Simulation summary

Compound & Space group & System & Functional & Remark & Result & observed \\
\hline
tetragonal BiOBr & - & - & DD-r2SCANH & - & computed band gap 3.5 eV & band gap = 2.8 eV \\
Co$_{2}$FeAl & Fm$\bar{3}$m & -3% biaxial strain parallel to (001), zero out-of-plane strain & EAM (force field) & without LO-TO splitting & top optical phonon 372 cm-1 & - \\